Calculated properties

tungsten molybdenum oxide WMoO₆ (No. 103), Ta_W center, 1/4 substitution
functional: hybrid DFT (HSE06)
remark: doubtful: a missing or small moment may come from starting with too little spin, or none
net spin moment of the cell: 0.004 μB
largest spin moment on one atom: 0.001 μB

ilmenite-type LiTaO₃, neutral V_Ta center, 40-atom simulation cell
functional: DFT (PBEsol)
remark: doubtful: the moment doesn't fit the electron count, so bands are partly filled on this k-mesh
net spin moment of the cell: 1.571 μB
largest spin moment on one atom: 0.401 μB

InAlO3 (R3m), neutral In vacancy, 35-atom cell
functional: PBE+D3
net spin moment of the cell: 3 μB
largest spin moment on one atom: 0.438 μB

In4AlPAs4 (Cm), neutral Al interstitial, 30-atom cell
functional: DFT (r2SCAN)
remark: doubtful: the moment doesn't fit the electron count, so bands are partly filled on this k-mesh
net spin moment of the cell: 0.556 μB
largest spin moment on one atom: 0.022 μB